4H-SiC, platinum substitutional on silicon (Pt(Si)), 4H polytype, charge +1, spin 1/2, on the hexagonal site of Si, about Cs symmetry, nucleus: C with 3 Si at 1.88 to 1.91 Å and 1 Pt at 2.01 Å, 2.01 Å from the atom with the most spin, mean of 2 alike; HSE06; principal ¹³C hyperfine value (smallest in size) -3.57 MHz; principal ¹³C hyperfine value (middle in size) -4.83 MHz; principal ¹³C hyperfine value (largest in size) 20.0 MHz; core-polarization part of the isotropic ¹³C hyperfine coupling -7.62 MHz